compound, space group, case, theory, result
orthorhombic SrPdIn2, Cmcm, spin-orbit: if heavy, r2SCAN meta-GGA, "r2SCAN resistivity of a square wire of width 8 nm at room temperature, including any spin-orbit correction 31.7 micro-ohm cm"
orthorhombic SrCu4Si2, Cmmm, -, r2SCAN meta-GGA, "r2SCAN resistivity of a square wire of width 8 nm at room temperature, including any spin-orbit correction 20.0 micro-ohm cm; electron transport relaxation time τ_tr at room temperature (Drude model, r2SCAN, incl. any SOC correction) 9.4 fs; phonon contribution to the resistivity at 77 K from Ziman's formula with the r2SCAN functional and any spin-orbit coupling (SOC) correction 2.04 micro-ohm cm; Drude plasma frequency from r2SCAN, SOC-corrected where applicable 6.30 eV; phonon-limited TCR at room temperature (r2SCAN, including any SOC correction) 0.371 % per K; ρ_max/ρ_min over crystal directions 1.20"
Ti2AlC MAX phase, P63/mmc, -, r2SCAN meta-GGA, "r2SCAN resistivity of a square wire of width 8 nm at room temperature, including any spin-orbit correction 16.8 micro-ohm cm; electron transport relaxation time τ_tr at room temperature (Drude model, r2SCAN, incl. any SOC correction) 28.1 fs; phonon contribution to the resistivity at 77 K from Ziman's formula with the r2SCAN functional and any spin-orbit coupling (SOC) correction 0.66 micro-ohm cm; Drude plasma frequency from r2SCAN, SOC-corrected where applicable 3.95 eV; phonon-limited TCR at room temperature (r2SCAN, including any SOC correction) 0.449 % per K; ratio of worst-direction to best-direction resistivity in r2SCAN, after any SOC correction 3.95"
rhombohedral RhPd, R-3m, -, r2SCAN meta-GGA, "r2SCAN resistivity of a square wire of width 8 nm at room temperature, including any spin-orbit correction 15.7 micro-ohm cm; Drude scattering time τ at room temperature 9.2 fs; phonon contribution to the resistivity at 77 K from Ziman's formula with the r2SCAN functional and any spin-orbit coupling (SOC) correction 1.72 micro-ohm cm; r2SCAN plasma frequency 6.75 eV; phonon-limited TCR at room temperature (r2SCAN, including any SOC correction) 0.363 % per K; ratio of worst-direction to best-direction resistivity in r2SCAN, after any SOC correction 1.20"
cubic La3MgO, Pm-3m, -, r2SCAN meta-GGA, "r2SCAN resistivity of a square wire of width 8 nm at room temperature, including any spin-orbit correction 34.8 micro-ohm cm; electron transport relaxation time τ_tr at room temperature (Drude model, r2SCAN, incl. any SOC correction) 9.8 fs; phonon contribution to the resistivity at 77 K from Ziman's formula with the r2SCAN functional and any spin-orbit coupling (SOC) correction 5.02 micro-ohm cm; Drude plasma frequency from r2SCAN, SOC-corrected where applicable 4.38 eV; temperature coefficient of resistivity (TCR) due to electron-phonon scattering at room temperature 0.352 % per K; ratio of worst-direction to best-direction resistivity in r2SCAN, after any SOC correction 1.00"
tetragonal Ba4LaO5, I4, -, r2SCAN meta-GGA, "r2SCAN resistivity of a square wire of width 8 nm at room temperature, including any spin-orbit correction 73.2 micro-ohm cm; electron transport relaxation time τ_tr at room temperature (Drude model, r2SCAN, incl. any SOC correction) 12.5 fs; resistivity due to phonon scattering at 77 K, calculated with Ziman's formula 6.20 micro-ohm cm; Drude plasma frequency from r2SCAN, SOC-corrected where applicable 2.82 eV; phonon-limited TCR at room temperature (r2SCAN, including any SOC correction) 0.384 % per K; ratio of worst-direction to best-direction resistivity in r2SCAN, after any SOC correction 1.23"
ZrRh2Cu, P4/mmm, -, r2SCAN meta-GGA, "r2SCAN resistivity of a square wire of width 8 nm at room temperature, including any spin-orbit correction 24.6 micro-ohm cm; electron transport relaxation time τ_tr at room temperature (Drude model, r2SCAN, incl. any SOC correction) 13.1 fs; resistivity due to phonon scattering at 77 K, calculated with Ziman's formula 3.04 micro-ohm cm; Drude plasma frequency from r2SCAN, SOC-corrected where applicable 4.41 eV; phonon-limited TCR at room temperature (r2SCAN, including any SOC correction) 0.359 % per K; ratio of worst-direction to best-direction resistivity in r2SCAN, after any SOC correction 1.48"
monoclinic La3CoZn, C2/m, -, r2SCAN meta-GGA, "r2SCAN resistivity of a square wire of width 8 nm at room temperature, including any spin-orbit correction 185.2 micro-ohm cm; electron transport relaxation time τ_tr at room temperature (Drude model, r2SCAN, incl. any SOC correction) 6.0 fs; phonon contribution to the resistivity at 77 K from Ziman's formula with the r2SCAN functional and any spin-orbit coupling (SOC) correction 39.58 micro-ohm cm; Drude plasma frequency from r2SCAN, SOC-corrected where applicable 2.14 eV; temperature coefficient of resistivity (TCR) due to electron-phonon scattering at room temperature 0.340 % per K; ratio of worst-direction to best-direction resistivity in r2SCAN, after any SOC correction 1.62"
Sc3Rh4Al, P4/mmm, spin-orbit: if heavy, r2SCAN meta-GGA, "r2SCAN resistivity of a square wire of width 8 nm at room temperature, including any spin-orbit correction 18.4 micro-ohm cm"
tetragonal Ca2Ni6As5, I4/mmm, -, r2SCAN meta-GGA, "r2SCAN resistivity of a square wire of width 8 nm at room temperature, including any spin-orbit correction 44.0 micro-ohm cm; Drude scattering time τ at room temperature 7.47 fs; phonon contribution to the resistivity at 77 K from Ziman's formula with the r2SCAN functional and any spin-orbit coupling (SOC) correction 7.91 micro-ohm cm; r2SCAN plasma frequency 3.99 eV; phonon-limited TCR at room temperature (r2SCAN, including any SOC correction) 0.351 % per K; ratio of worst-direction to best-direction resistivity in r2SCAN, after any SOC correction 1.93"
tetragonal Ru2Al3, I4/mmm, -, r2SCAN meta-GGA, "r2SCAN resistivity of a square wire of width 8 nm at room temperature, including any spin-orbit correction 15.6 micro-ohm cm; Drude scattering time τ at room temperature 30.0 fs; phonon contribution to the resistivity at 77 K from Ziman's formula with the r2SCAN functional and any spin-orbit coupling (SOC) correction 0.91 micro-ohm cm; r2SCAN plasma frequency 4.41 eV; phonon-limited TCR at room temperature (r2SCAN, including any SOC correction) 0.397 % per K; ratio of worst-direction to best-direction resistivity in r2SCAN, after any SOC correction 3.33"
hexagonal Zr2GaN, P63/mmc, -, r2SCAN meta-GGA, "r2SCAN resistivity of a square wire of width 8 nm at room temperature, including any spin-orbit correction 44.5 micro-ohm cm; electron transport relaxation time τ_tr at room temperature (Drude model, r2SCAN, incl. any SOC correction) 10.2 fs; resistivity due to phonon scattering at 77 K, calculated with Ziman's formula 4.54 micro-ohm cm; Drude plasma frequency from r2SCAN, SOC-corrected where applicable 4.04 eV; phonon-limited TCR at room temperature (r2SCAN, including any SOC correction) 0.378 % per K; ratio of worst-direction to best-direction resistivity in r2SCAN, after any SOC correction 1.18"
orthorhombic Pd2Zn, Pnma, -, r2SCAN meta-GGA, "r2SCAN resistivity of a square wire of width 8 nm at room temperature, including any spin-orbit correction 12.5 micro-ohm cm; electron transport relaxation time τ_tr at room temperature (Drude model, r2SCAN, incl. any SOC correction) 38.2 fs; phonon contribution to the resistivity at 77 K from Ziman's formula with the r2SCAN functional and any spin-orbit coupling (SOC) correction 1.07 micro-ohm cm; r2SCAN plasma frequency 4.64 eV; phonon-limited TCR at room temperature (r2SCAN, including any SOC correction) 0.353 % per K; ratio of worst-direction to best-direction resistivity in r2SCAN, after any SOC correction 1.67"
tetragonal Zr2Ga, I4/mcm, -, r2SCAN meta-GGA, "r2SCAN resistivity of a square wire of width 8 nm at room temperature, including any spin-orbit correction 32.8 micro-ohm cm; electron transport relaxation time τ_tr at room temperature (Drude model, r2SCAN, incl. any SOC correction) 7.5 fs; phonon contribution to the resistivity at 77 K from Ziman's formula with the r2SCAN functional and any spin-orbit coupling (SOC) correction 6.42 micro-ohm cm; Drude plasma frequency from r2SCAN, SOC-corrected where applicable 4.10 eV; phonon-limited TCR at room temperature (r2SCAN, including any SOC correction) 0.357 % per K; ρ_max/ρ_min over crystal directions 1.90"
orthorhombic Ba2CuS3, Immm, -, r2SCAN meta-GGA, "r2SCAN resistivity of a square wire of width 8 nm at room temperature, including any spin-orbit correction 24.0 micro-ohm cm; electron transport relaxation time τ_tr at room temperature (Drude model, r2SCAN, incl. any SOC correction) 15.5 fs; phonon contribution to the resistivity at 77 K from Ziman's formula with the r2SCAN functional and any spin-orbit coupling (SOC) correction 9.44 micro-ohm cm; Drude plasma frequency from r2SCAN, SOC-corrected where applicable 2.30 eV; temperature coefficient of resistivity (TCR) due to electron-phonon scattering at room temperature 0.361 % per K; ratio of worst-direction to best-direction resistivity in r2SCAN, after any SOC correction 162.29"
hexagonal Mo2Ga2C, P63/mmc, -, r2SCAN meta-GGA, "r2SCAN resistivity of a square wire of width 8 nm at room temperature, including any spin-orbit correction 29.2 micro-ohm cm; electron transport relaxation time τ_tr at room temperature (Drude model, r2SCAN, incl. any SOC correction) 14.0 fs; phonon contribution to the resistivity at 77 K from Ziman's formula with the r2SCAN functional and any spin-orbit coupling (SOC) correction 3.46 micro-ohm cm; Drude plasma frequency from r2SCAN, SOC-corrected where applicable 3.56 eV; phonon-limited TCR at room temperature (r2SCAN, including any SOC correction) 0.407 % per K; ρ_max/ρ_min over crystal directions 9.09"
tetragonal Nb3Se2, I4/mmm, -, r2SCAN meta-GGA, "r2SCAN resistivity of a square wire of width 8 nm at room temperature, including any spin-orbit correction 32.0 micro-ohm cm; electron transport relaxation time τ_tr at room temperature (Drude model, r2SCAN, incl. any SOC correction) 10.6 fs; phonon contribution to the resistivity at 77 K from Ziman's formula with the r2SCAN functional and any spin-orbit coupling (SOC) correction 4.09 micro-ohm cm; r2SCAN plasma frequency 4.10 eV; phonon-limited TCR at room temperature (r2SCAN, including any SOC correction) 0.364 % per K; ratio of worst-direction to best-direction resistivity in r2SCAN, after any SOC correction 21.37"
orthorhombic KAg3Al2, Cmcm, -, r2SCAN meta-GGA, "r2SCAN resistivity of a square wire of width 8 nm at room temperature, including any spin-orbit correction 29.4 micro-ohm cm; electron transport relaxation time τ_tr at room temperature (Drude model, r2SCAN, incl. any SOC correction) 20.2 fs; phonon contribution to the resistivity at 77 K from Ziman's formula with the r2SCAN functional and any spin-orbit coupling (SOC) correction 4.74 micro-ohm cm; Drude plasma frequency from r2SCAN, SOC-corrected where applicable 2.86 eV; phonon-limited TCR at room temperature (r2SCAN, including any SOC correction) 0.368 % per K; ρ_max/ρ_min over crystal directions 8.48"
tetragonal dinickel boride, I4/mcm, -, r2SCAN meta-GGA, "r2SCAN resistivity of a square wire of width 8 nm at room temperature, including any spin-orbit correction 12.0 micro-ohm cm; electron transport relaxation time τ_tr at room temperature (Drude model, r2SCAN, incl. any SOC correction) 23.3 fs; phonon contribution to the resistivity at 77 K from Ziman's formula with the r2SCAN functional and any spin-orbit coupling (SOC) correction 0.76 micro-ohm cm; Drude plasma frequency from r2SCAN, SOC-corrected where applicable 5.08 eV; phonon-limited TCR at room temperature (r2SCAN, including any SOC correction) 0.418 % per K; ratio of worst-direction to best-direction resistivity in r2SCAN, after any SOC correction 1.58"
tetragonal YRhGa3Ge, I4mm, -, r2SCAN meta-GGA, "r2SCAN resistivity of a square wire of width 8 nm at room temperature, including any spin-orbit correction 37.7 micro-ohm cm; electron transport relaxation time τ_tr at room temperature (Drude model, r2SCAN, incl. any SOC correction) 9.1 fs; phonon contribution to the resistivity at 77 K from Ziman's formula with the r2SCAN functional and any spin-orbit coupling (SOC) correction 6.28 micro-ohm cm; r2SCAN plasma frequency 4.03 eV; phonon-limited TCR at room temperature (r2SCAN, including any SOC correction) 0.351 % per K; ratio of worst-direction to best-direction resistivity in r2SCAN, after any SOC correction 3.08"
orthorhombic Y5Al2O2, Imma, -, r2SCAN meta-GGA, "r2SCAN resistivity of a square wire of width 8 nm at room temperature, including any spin-orbit correction 105.3 micro-ohm cm; electron transport relaxation time τ_tr at room temperature (Drude model, r2SCAN, incl. any SOC correction) 9.7 fs; resistivity due to phonon scattering at 77 K, calculated with Ziman's formula 23.76 micro-ohm cm; Drude plasma frequency from r2SCAN, SOC-corrected where applicable 2.01 eV; phonon-limited TCR at room temperature (r2SCAN, including any SOC correction) 0.357 % per K; ratio of worst-direction to best-direction resistivity in r2SCAN, after any SOC correction 2.23"
SmPdCd, P-62m, -, r2SCAN meta-GGA, "r2SCAN resistivity of a square wire of width 8 nm at room temperature, including any spin-orbit correction 42.5 micro-ohm cm; electron transport relaxation time τ_tr at room temperature (Drude model, r2SCAN, incl. any SOC correction) 7.9 fs; resistivity due to phonon scattering at 77 K, calculated with Ziman's formula 11.12 micro-ohm cm; Drude plasma frequency from r2SCAN, SOC-corrected where applicable 3.43 eV; phonon-limited TCR at room temperature (r2SCAN, including any SOC correction) 0.343 % per K; ratio of worst-direction to best-direction resistivity in r2SCAN, after any SOC correction 2.00"
Sr2Ga3Al, P-6m2, -, r2SCAN meta-GGA, "r2SCAN resistivity of a square wire of width 8 nm at room temperature, including any spin-orbit correction 41.1 micro-ohm cm; electron transport relaxation time τ_tr at room temperature (Drude model, r2SCAN, incl. any SOC correction) 11.5 fs; resistivity due to phonon scattering at 77 K, calculated with Ziman's formula 5.25 micro-ohm cm; Drude plasma frequency from r2SCAN, SOC-corrected where applicable 3.75 eV; phonon-limited TCR at room temperature (r2SCAN, including any SOC correction) 0.359 % per K; ratio of worst-direction to best-direction resistivity in r2SCAN, after any SOC correction 2.44"
hexagonal Ti5Ge3, P63/mcm, -, r2SCAN meta-GGA, "r2SCAN resistivity of a square wire of width 8 nm at room temperature, including any spin-orbit correction 45.0 micro-ohm cm; Drude scattering time τ at room temperature 15.4 fs; phonon contribution to the resistivity at 77 K from Ziman's formula with the r2SCAN functional and any spin-orbit coupling (SOC) correction 6.81 micro-ohm cm; r2SCAN plasma frequency 2.38 eV; phonon-limited TCR at room temperature (r2SCAN, including any SOC correction) 0.381 % per K; ratio of worst-direction to best-direction resistivity in r2SCAN, after any SOC correction 2.09"